First-principles data

PbTi2O6 [C2/m], Cl on O's site, site 4i at 0.35 0 0.89; r²SCAN with HSE06 band edges (remark: further charges may be stable); charge-state transition level (+/0) referenced to the VBM: 2.21 eV
SmIr3B2 [P6/mmm]; r²SCAN; EFG tensor eigenvalue Vzz for Ir: 14.5 ×10²¹ V/m²; EFG asymmetry (Ir): 0.47; Ir NQCC (absolute value): 286 MHz; highest NQR transition frequency for Ir: 148 MHz; EFG tensor eigenvalue Vzz for B: -0.26 ×10²¹ V/m²
AgBiW2O8 [I-4]; r²SCAN; rms displacement of O along c at 298 K: 0.112 angstrom; rms thermal displacement of O atoms normal to the c axis at 298 K: 0.113 angstrom
In(101) on top of LiGaO2(100) (β-NaFeO2 structure); r²SCAN+rVV10 (remark: this method failed a lab check: a work of adhesion's change between two substrates); work of separation (WoS): 0.59 J/m2; work of adhesion (limited to the metal's work of cohesion): 0.59 J/m2; wetting angle θ: 82 degrees
pyrochlore-type Pd2In2O7, valence-band holes; HSE06+SOC; Seebeck coefficient at 300 K and a carrier concentration of 1e+18 cm⁻³: 678 uV/K; Seebeck coefficient at 300 K and a carrier concentration of 1e+19 cm⁻³: 480 uV/K; Seebeck coefficient at 300 K and a carrier concentration of 1e+20 cm⁻³: 293 uV/K; Seebeck coefficient at 300 K and a carrier concentration of 1e+21 cm⁻³: 140 uV/K
Sr2VN3 [C2/c]; r²SCAN+SOC; thermoelectric power of the undoped crystal along its second-best conducting axis at 900 K: 134 uV/K
mackinawite (FeS); r²SCAN+rVV10 shifted to the HSE06 gap; calculated absorption onset energy minus bandgap: 0.22 eV; energy at which direct absorption first reaches 10 per micrometre: 2.85 eV; optical absorption coefficient for vertical transitions at a wavelength of 589 nm: 0.00 per μm; ideal solar cell efficiency for a 0.5 μm thick absorber with direct absorption only: 15.6 %
Sr5Ge2N6 [C2/c]; r²SCAN+SOC; ni at 900 K: 9e+14 per cm³
chalcopyrite BeSnAs2, Be-on-Sn antisite defect (Be(Sn)); HSE (remark: further charges may be stable); charge-state transition level (0/-) referenced to the VBM: 0.03 eV; charge-state transition level (0/-) under the CBM: 1.31 eV; charge-state transition level (-/2-) referenced to the VBM: 0.12 eV; charge-state transition level (-/2-) under the CBM: 1.21 eV
Ag2Au4In [I4/mmm]; r²SCAN; EFG tensor eigenvalue Vzz for Au: -10.0 ×10²¹ V/m²; EFG asymmetry (Au): 0.74; Au NQCC (absolute value): 132 MHz; highest NQR transition frequency for Au: 72.0 MHz
BaSbO2Cl [Cmcm], Ba-site K (K(Ba)), in the growth that favours it most; r²SCAN with HSE06 band edges (remark: further charges may be stable); formation energy with the Fermi level at midgap: 0.00 eV
Rb6Co3Cl14 [P1]; r²SCAN+U+rVV10; average volume of rubidium atoms by Bader partitioning: 27.3 Å³; average volume of cobalt atoms by Bader partitioning: 11.2 Å³; average volume of chlorine atoms by Bader partitioning: 33.9 Å³
CsV4S8 [C2]; r²SCAN shifted to the HSE06 gap; static refractive index n(0): 3.44; electronic contribution to the dielectric constant: 12.4; n at 589 nm: 2.32; static electronic birefringence: 1.837; optical anisotropy Δn (589 nm): 0.468; energy at which direct absorption first reaches 1 per micrometre: 0.61 eV
Y4IrPd3 [Pmm2]; r²SCAN; EFG tensor eigenvalue Vzz for Ir: -14.9 ×10²¹ V/m²; EFG asymmetry (Ir): 0.18; Ir NQCC (absolute value): 294 MHz; highest NQR transition frequency for Ir: 148 MHz
RbK2CoO4 [I-42m]; r²SCAN+SOC; mL(Co) with spins along the c direction: 0.009 μ_B; mL(O) with spins along the c direction: 0.006 μ_B; mL(Co) with spins along the a direction: 0.032 μ_B
C15 MgCu2; vdW-DF2; compressional wave velocity vp: 4.52 km/s; speed of sound (shear): 2.23 km/s; TD: 296 K; vs observed: Debye temperature = 332 K (C15)